DFT results

Task: estimate the r2SCAN+rVV10 result for an S atom (in C2H7HfO2S; bonded to H and Hf; accepting an H bond from O) of the adsorbed product of the step O-Hf(OMe)3* + H2S → O-Hf(OMe)2(SH)* + MeOH (earlier: Hf(OMe)4 monomer binds at O-H and loses OMe as MeOH) on (101) face of alpha-cristobalite SiO<sub>2</sub> carrying 4.9 hydroxyls per square nanometre as single silanols (coverage = 0.61/nm2) (remark: the product may have lower forms).
Answer: bond length S-H 1.34 Å, bond length S-Hf 2.51 Å, hydrogen-bond length from H to its acceptor (accepted from O) 2.49 Å and height above the adsorbate-free surface's top heavy atom 2.2 Å

Task: estimate the r2SCAN+rVV10 result for an S atom (bonded to H and C, and to Hf of the surface) of intact adsorbed MeSH on am-HfO<sub>2</sub> with a surface OH concentration of 6.7 per nm² (coverage = 0.84/nm2) (remark: one small patch, and a learned potential made the glass).
Answer: bond length S-H 1.35 Å, bond length S-C 1.81 Å, bond length S-Hf (to the surface) 2.96 Å and height above the adsorbate-free surface's top heavy atom -1.1 Å